First-principles data

optB88-vdW run on TaNbMo (I4/mmm) (remark: doubtful: it includes the strain energy of another functional's geometry) finished: energy of mixing ΔE_mix (reference states: TaMo2 and TaNb2, both in space group P4/mmm) = 13.76 meV/atom